Computed values

TaCu2Zn in P4mm; r²SCAN; electric field gradient Vzz at Ta 16.4 ×10²¹ V/m²; Ta quadrupolar asymmetry parameter ηQ 0.00; Ta quadrupolar coupling constant CQ (absolute value) 1259 MHz; highest NQR transition frequency for Ta 270 MHz; electric field gradient Vzz at Zn -1.77 ×10²¹ V/m²; Zn quadrupolar asymmetry parameter ηQ 0.00
BaRh2Sn in Pmmn; r²SCAN; electric field gradient Vzz at Sn 9.79 ×10²¹ V/m²; Sn quadrupolar asymmetry parameter ηQ 0.54
CdReO4Br in C2/m; r²SCAN; electric field gradient Vzz at Cd 5.46 ×10²¹ V/m²; Cd quadrupolar asymmetry parameter ηQ 0.26; electric field gradient Vzz at Re 2.14 ×10²¹ V/m²; Re quadrupolar asymmetry parameter ηQ 0.01; Re quadrupolar coupling constant CQ (absolute value) 100 MHz; highest NQR transition frequency for Re 30.1 MHz
SrPd4CuSb2 in R-3m; r²SCAN; electric field gradient Vzz at Sr -0.74 ×10²¹ V/m²; Sr quadrupolar asymmetry parameter ηQ 0.00; Sr quadrupolar coupling constant CQ (absolute value) 5.49 MHz; highest NQR transition frequency for Sr 0.915 MHz; electric field gradient Vzz at Cu -1.44 ×10²¹ V/m²; Cu quadrupolar asymmetry parameter ηQ 0.00
Sc4AsTe3 in Cmmm; r²SCAN; electric field gradient Vzz at As -1.05 ×10²¹ V/m²; As quadrupolar asymmetry parameter ηQ 0.30; As quadrupolar coupling constant CQ (absolute value) 7.88 MHz; highest NQR transition frequency for As 4.00 MHz
skutterudite rhodium triantimonide; r²SCAN; electric field gradient Vzz at Rh -2.47 ×10²¹ V/m²; Rh quadrupolar asymmetry parameter ηQ 0.00; electric field gradient Vzz at Sb -16.5 ×10²¹ V/m²; Sb quadrupolar asymmetry parameter ηQ 0.67; Sb quadrupolar coupling constant CQ (absolute value) 217 MHz; highest NQR transition frequency for Sb 60.6 MHz
Sr2CaAs2 in Ibam; r²SCAN+rVV10; electric field gradient Vzz at Sr -6.35 ×10²¹ V/m²; Sr quadrupolar asymmetry parameter ηQ 0.14; Sr quadrupolar coupling constant CQ (absolute value) 46.8 MHz; highest NQR transition frequency for Sr 7.79 MHz; electric field gradient Vzz at Ca 2.12 ×10²¹ V/m²; Ca quadrupolar asymmetry parameter ηQ 0.97
perovskite-type EuRh3B; r²SCAN; electric field gradient Vzz at Eu 0.00 ×10²¹ V/m²; electric field gradient Vzz at Rh -6.66 ×10²¹ V/m²; Rh quadrupolar asymmetry parameter ηQ 0.00; electric field gradient Vzz at B 0.00 ×10²¹ V/m²
La4In2S in C2/m; r²SCAN; electric field gradient Vzz at In -3.63 ×10²¹ V/m²; In quadrupolar asymmetry parameter ηQ 0.22; In quadrupolar coupling constant CQ (absolute value) 67.7 MHz; highest NQR transition frequency for In 11.2 MHz; electric field gradient Vzz at S -0.53 ×10²¹ V/m²; S quadrupolar asymmetry parameter ηQ 0.22
ScNbRu2 in P4/mmm; r²SCAN; electric field gradient Vzz at Sc -0.12 ×10²¹ V/m²; Sc quadrupolar asymmetry parameter ηQ 0.00; Sc quadrupolar coupling constant CQ (absolute value) 0.614 MHz; highest NQR transition frequency for Sc 0.132 MHz; electric field gradient Vzz at Nb 0.25 ×10²¹ V/m²; Nb quadrupolar asymmetry parameter ηQ 0.00
CdSnGeAsP in P1; r²SCAN; electric field gradient Vzz at P -3.70 ×10²¹ V/m²; P quadrupolar asymmetry parameter ηQ 0.82
CsCu2Br2Cl in Cmcm; r²SCAN+rVV10; electric field gradient Vzz at Cl -3.64 ×10²¹ V/m²; Cl quadrupolar asymmetry parameter ηQ 0.40; Cl quadrupolar coupling constant CQ (absolute value) 7.19 MHz; highest NQR transition frequency for Cl 3.69 MHz
Ta5GeB2 in I4/mcm; r²SCAN; electric field gradient Vzz at Ge 4.30 ×10²¹ V/m²; Ge quadrupolar asymmetry parameter ηQ 0.00; Ge quadrupolar coupling constant CQ (absolute value) 20.4 MHz; highest NQR transition frequency for Ge 3.40 MHz; electric field gradient Vzz at B 0.74 ×10²¹ V/m²; B quadrupolar asymmetry parameter ηQ 0.16
CsBCl3 in Pnnm; r²SCAN+rVV10; electric field gradient Vzz at Cs 2.27 ×10²¹ V/m²; Cs quadrupolar asymmetry parameter ηQ 0.55; Cs quadrupolar coupling constant CQ (absolute value) 0.188 MHz; highest NQR transition frequency for Cs 0.039 MHz; electric field gradient Vzz at B -2.49 ×10²¹ V/m²; B quadrupolar asymmetry parameter ηQ 0.01
ZrPd8Al2 in Immm; r²SCAN; electric field gradient Vzz at Zr -1.44 ×10²¹ V/m²; Zr quadrupolar asymmetry parameter ηQ 0.77; Zr quadrupolar coupling constant CQ (absolute value) 6.11 MHz; highest NQR transition frequency for Zr 1.68 MHz; electric field gradient Vzz at Al 1.09 ×10²¹ V/m²; Al quadrupolar asymmetry parameter ηQ 0.72
NiV4S8 in C2/m; r²SCAN; electric field gradient Vzz at Ni 0.92 ×10²¹ V/m²; Ni quadrupolar asymmetry parameter ηQ 0.67; Ni quadrupolar coupling constant CQ (absolute value) 3.62 MHz; highest NQR transition frequency for Ni 1.94 MHz